{"compound": "Si(100)-(2×1), with one NH2 and one H on each dimer, and every NH2 on the same side of the row", "system": "reaction N-H* + BCl3 → N-BCl2* + HCl (first ligand exchange), 1.18 nm² cell", "method": "r2SCAN+rVV10", "ZPVE correction to ΔE‡ referenced to the adsorbed reactants [eV]": -0.11, "zero-point vibrational energy (ZPVE) correction to the transition state energy with respect to the isolated reactants [eV]": 0.02, "zero-point vibrational energy (ZPVE) correction to the adsorption energy prior to reaction [eV]": 0.13, "vibrational zero-point energy of the separated products relative to the separated reactants [eV]": -0.06}
{"compound": "single-silanol-terminated (101) surface of α-cristobalite SiO2 with a hydroxyl density of 4.9 nm⁻²", "system": "etch step (*O)Si(CH3)3 + HCl(g) → *OH + SiCl(CH3)3(g) (HCl breaking the last Si-O back bond), in-plane cell area of 1.63 nm²", "method": "r2SCAN+rVV10", "barrier ZPE correction (referenced to the adsorbed initial state) [eV]": 0.07, "zero-point correction to the barrier measured from the separated reactants [eV]": 0.14, "zero-point contribution to the adsorption energy of the reactant [eV]": 0.07, "vibrational zero-point energy of the separated products relative to that of the separated reactants [eV]": 0.10}